DFT results

Formula, System, Method, Remark, Result
amorphous SiO2 slab carrying 4.1 F atoms per nm² of surface, "etch step (*O)2SiF2 + COF2(g) → (*O)SiF3 + *OCOF (COF2 breaking the Si-O back bond), Si site with initial bond lengths Si-F 1.56, 1.58 Å and Si-O 1.60, 1.61 Å, breaking the 1.61 Å bond, 1.45 nm² cell", r²SCAN+rVV10, "one patch of a glass that a learned potential made; one site of one small amorphous model; the surface is metastable, as it has a lower form", bond length d_Si–F in the product for the bond formed in the reaction 1.57 Å; bond length d_O–C in the product for the bond formed in the reaction 1.34 Å
"Si(111), with one H on each top Si atom", "etch step (*Si)2Si(OH)2 + HF(g) → (*Si)SiF(OH)2 + *SiH (HF breaking the Si-Si back bond; once the site has reacted with 1 H2O), 1.15 nm² cell", r²SCAN+rVV10, -, bond distance of the new Si–F bond in the final state 1.60 Å; bond distance of the new Si–H bond in the final state 1.48 Å